Calculated properties

[r2SCAN] CaIn6Ga2 in C2/m: σ_abs/V for a small spherical nanoparticle in water at λ = 400–700 nm = 7.0 μm²/μm³, σ_abs/V for a small spherical nanoparticle in water at λ = 700–1350 nm = 1.7 μm²/μm³